| Crystal | Symmetry | Functional | ΔHf [eV per atom] |
|---|---|---|---|
| rhombohedral BiP3S2Te4 | R3m | HSE06+D3(BJ) | 0.07 |
| hexagonal Mg-Ti-Zn compound Mg2TiZn6 | P6/mmm | SevenNet-l3i5 (machine-learned potential) | -0.15 |